Calculations on Ca2SnS4 [P-4] with the RPA on formation and cohesion (on r2SCAN's orbitals) yield a cohesive energy in the random-phase approximation of 4.05 eV atom⁻¹.